DFT results

With r²SCAN+rVV10 with HSE06 band edges, we obtain for a bilayer with Mo<sub>x</sub>W<sub>1−x</sub>Se<sub>2</sub> (x = 0.25) on top of WSSe (remark: this method failed a lab check: barrier for holes) a hole barrier from the lower sheet into the upper of 0.102 eV. With r²SCAN+rVV10 with HSE06 band edges, we obtain for a bilayer with ZnPS<sub>3</sub> on top of PtSeS (remark: this method failed a lab check: barrier for holes) a hole barrier from the lower sheet into the upper of 0.0810 eV.